With r²SCAN, we obtain for RuCo₆Rh₂ [Immm, no. 71] (remark: doubtful: it includes the strain energy of another functional's geometry) a mixing energy relative to RuRh₈ and RuCo₈ in the I4/mmm structure of 286.3 meV per atom.